{"compound": "Pd4Te", "space_group": "P-421c", "system": "(110) surface, 7.6 Å film", "method": "HSE06", "remark": "doubtful: it includes the strain energy of another functional's geometry", "specific surface energy [J/m²]": 1.16}
{"compound": "CrRh5", "space_group": "P-62m", "system": "(10-10) surface, 16.0 Å film", "method": "vdW-DF3-opt2", "remark": "doubtful: it includes the strain energy of another functional's geometry", "specific surface energy [J/m²]": 3.06}